We ran r2SCAN on VSnS3Se (Ima2) and found that its length of lattice vector a is 7.668 angstrom, its unit-cell edge length b is 10.37 angstrom, its lattice constant c is 6.728 angstrom, its density ρ is 4.281 g/cc, its average nearest-neighbour interatomic distance is 2.428 angstrom and its V–neighbour distance averaged over the 6 closest atoms is 2.426 angstrom.
When Au at the Rh position (Au_Rh) (13-fold site) in Rh3Sc2Y (P4/mmm) (1/12 substitution) is calculated with rMS-RPBEl, the DOS within ~0.4 eV of E_F is 0.468 states/eV per atom.
We ran HSE06 on the (100) surface of AlAg2 (P4/nmm) (8.6 Å thick film) and found that its calculated electronic band gap is 0.00 eV.
We ran HSE06 on Li at the Nb position (Li_Nb) in Nb3Se4 (P63/m) (1/12 substitution) and found that its DOS within ~0.4 eV of E_F is 0.266 states/eV per atom.
When BaCuTeO6 (P312) is calculated with PBEsol+DMFT, the largest persistent d-electron local moment in the paramagnet is 0.244 μ_B, the largest instantaneous d-shell moment m_inst is 0.977 μ_B and the mass enhancement factor is 1.254.
We ran PBEsol on the (010) surface of RuHf2Si2 (C2/m) (6.0 Å thick film) and found that its specific surface energy is 2.67 J/m2.
We ran vdW-DF-C09 on PbBaO2 (Pmc21) (remark: doubtful: it includes the strain energy of another functional's geometry) and found that its formation energy per atom is -2.11 eV/atom.
When a (001)-cut slab of W8Ta2Ti (roughly 14 angstroms thick, using the ordered phase's crystallographic axes, outermost tungsten atoms replaced by molybdenum) is calculated with r2SCAN, the WF is 3.80 eV.